Simulation summary

HSE06+D3(BJ) predicts that an O vacancy near the interface of a-HfO₂ on ML MoS₂ (4.3 Å from interface 2 in a-HfO₂, coordinated by 4 Hf) (remark: one site in one model) has a net spin moment (charge state +2) of 0.00 μB and a shortest distance across the vacancy, Hf-Hf (charge state +2) of 3.42 Å.

HSE06 predicts that an As vacancy with added S near the interface of Al2O3 on cation-terminated In0.5Ga0.5As(001) (2.0 Å into the In0.5Ga0.5As from interface 1, the upper cation-terminated (001) face of In0.5Ga0.5As against Al2O3) (remark: one site in one model) has a net spin moment (charge state -1) of 0.00 μB, a length of the S atom's shortest bond, to Ga (charge state -1) of 2.387 Å and an intrinsic atomic orbital (IAO) charge of the S atom (charge state -1) of -0.26 e.

HSE06 predicts that substitutional Ga on the As site near the interface of Al₀.₂₅Ga₀.₇₅As grown pseudomorphically on GaAs(001) (GaAs side of interface 1, depth 0.9 Å, 4 Ga first neighbours) (remark: one site in one model) has a net spin moment (charge state +1) of 1 μB, a length of the Ga atom's shortest bond, to Ga (charge state +1) of 2.422 Å, an intrinsic atomic orbital (IAO) charge of the Ga atom (charge state +1) of -0.02 e and a largest Hirshfeld spin of one atom, on Ga (charge state +1) of 0.23 μB.

HSE06 predicts that an O vacancy with added 2 H near the interface of Al2O3 on GaN(0001) (1.1 Å into the amorphous Al2O3 from interface 1, the Ga face, (0001), of GaN against Al2O3) (remark: one site in one model) has a net spin moment (charge state +1) of 1 μB and a largest Hirshfeld spin of one atom, on Ga (charge state +1) of 0.42 μB.

HSE06 predicts that N incorporated in place of trivalent Si (bonded to three Si) near the interface of the SiO₂/Si(001) stack (0.8 Å from interface 2 on the Si side) (remark: one site in one model) has a net spin moment (charge state 0) of 0.00 μB, a length of the N atom's shortest bond, to Si (charge state 0) of 1.816 Å and an intrinsic atomic orbital (IAO) charge of the N atom (charge state 0) of -0.97 e.

HSE06 predicts that Si-site N complexed with H in the vicinity of the Si(001)–HfO₂ interface (depth 1.8 Å in the Si, upper (001) face against HfO₂, interface 1) (remark: one site in one model; the passivant doesn't stay bonded at the defect) has a net spin moment (charge state +1) of 1 μB and a largest Hirshfeld spin of one atom, on Si (charge state +1) of 0.51 μB.

HSE06 predicts that an O vacancy decorated with NH near the interface of amorphous Al₂O₃ on amorphous SiO₂ (1.2 Å deep in a-Al₂O₃, measured from interface 1) (remark: one site in one model; the passivant doesn't stay bonded at the defect) has a net spin moment (charge state +2) of 0.00 μB.

HSE06 predicts that a germanium vacancy close to the Ge(001)/HfO₂ interface (4-fold Ge-coordinated site in Ge, 7.5 Å away from interface 1, where the upper Ge(001) face meets HfO₂) (remark: one site in one model) has a net spin moment (charge state -2) of 0.00 μB and a shortest distance across the vacancy, Ge-Ge (charge state -2) of 3.11 Å.

HSE06 predicts that an O vacancy with added S near the interface of amorphous La2O3 on amorphous SiO2 (1.8 Å into the amorphous La2O3 from interface 1) (remark: one site in one model; the defect moves or rebonds away from this site; its depth differs with its charge) has a net spin moment (charge state +4) of 0.00 μB, a length of the S atom's shortest bond, to O (charge state +4) of 1.590 Å and an intrinsic atomic orbital (IAO) charge of the S atom (charge state +4) of 0.80 e.

HSE06 predicts that H_i in the interfacial region of Al₂O₃ on Ge(001) (4.6 Å into the amorphous Al2O3 from interface 1, the upper (001) face of Ge against Al2O3, bonded to 1 O at charge +1, bonded to 2 Al at charge -1) (remark: one site in one model) has a net spin moment (charge state +1) of 0.00 μB, a length of the H atom's shortest bond, to O (charge state +1) of 0.969 Å and an intrinsic atomic orbital (IAO) charge of the H atom (charge state +1) of 0.39 e.

HSE06 gives a near-interface O vacancy in polar-face SiO₂/4H-SiC interface model 3 (SiO₂/4H-SiC interface #2 (C-face, (0001̄)), 3.1 Å on the amorphous SiO₂ side, bonded to 2 Si) (remark: one site in one model) a net spin moment (charge state 0) of 0.00 μB and a shortest distance across the vacancy, Si-Si (charge state 0) of 2.35 Å.

HSE06 gives C on O's site with added H near the interface of amorphous Al2O3 on amorphous In3GaZn2O8 (2.3 Å into the amorphous In3GaZn2O8 from interface 1) (remark: one site in one model; the passivant doesn't stay bonded at the defect; its depth differs with its charge) a net spin moment (charge state +7) of 0.00 μB.

HSE06 gives a near-interface Ge dangling bond with three Ge back-bonds at SiO₂/Ge(001) (1.0 Å from interface 2 on the Ge side) (remark: one site in one model) a net spin moment (charge state -1) of 0.00 μB, a length of the Ge atom's shortest bond, to Ge (charge state -1) of 2.531 Å and an intrinsic atomic orbital (IAO) charge of the Ge atom (charge state -1) of -0.04 e.

HSE06 gives an N dangling bond backed by two Si and one Al, with the N replaced by O, near the Si₃N₄/polar Al₀.₂₅Ga₀.₇₅N interfaces (1.1 Å on the a-Si₃N₄ side of interface 1, Al₀.₂₅Ga₀.₇₅N(0001) metal face) (remark: one site in one model) a net spin moment (charge state 0) of 0.00 μB, a length of the O atom's shortest bond, to Si (charge state 0) of 1.783 Å and an intrinsic atomic orbital (IAO) charge of the O atom (charge state 0) of -0.82 e.

HSE06 predicts that Zn substituting for Al near the a-Al₂O₃/a-InGa₃Zn₂O₈ interface (1.3 Å from interface 2 in a-Al₂O₃, coordinated by 4 O) (remark: one site in one model) has a net spin moment (charge state +1) of 0.00 μB, a length of the Zn atom's shortest bond, to O (charge state +1) of 1.852 Å and an intrinsic atomic orbital (IAO) charge of the Zn atom (charge state +1) of 1.53 e.

HSE06 predicts that a Si dangling bond (backed by three O) with Al in place of the Si near the interface of SiO2 on Si0.5Ge0.5(001) strained to Si (3.2 Å into the amorphous SiO2 from interface 2) (remark: one site in one model) has a net spin moment (charge state 0) of 0.00 μB, a length of the Al atom's shortest bond, to O (charge state 0) of 1.666 Å and an intrinsic atomic orbital (IAO) charge of the Al atom (charge state 0) of 1.52 e.